Computed values

* KNaNbOF5 [Pna21]: r2SCAN root-mean-square displacement of K along one axis at 298 K 0.142 Å, root-mean-square displacement of Na along one axis at 298 K 0.127 Å, root-mean-square displacement of Nb along one axis at 298 K 0.108 Å, root-mean-square displacement of O along one axis at 298 K 0.150 Å, root-mean-square displacement of F along one axis at 298 K 0.148 Å
* ErMnO3 [Pnma]: r2SCAN+U root-mean-square displacement of Er along one axis at 298 K 0.066 Å, root-mean-square displacement of Mn along one axis at 298 K 0.062 Å, root-mean-square displacement of O along one axis at 298 K 0.075 Å
* Sr2CuCrO3S [P4/nmm]: r2SCAN root-mean-square displacement of Sr along one axis at 298 K 0.076 Å, root-mean-square displacement of Cu along one axis at 298 K 0.131 Å, root-mean-square displacement of Cr along one axis at 298 K 0.061 Å, root-mean-square displacement of O along one axis at 298 K 0.085 Å, root-mean-square displacement of S along one axis at 298 K 0.087 Å
* SnInAgTe4 [I-4]: r2SCAN+rVV10 root-mean-square displacement of Ag along one axis at 298 K 0.163 Å, root-mean-square displacement of In along one axis at 298 K 0.136 Å, root-mean-square displacement of Sn along one axis at 298 K 0.123 Å, root-mean-square displacement of Te along one axis at 298 K 0.130 Å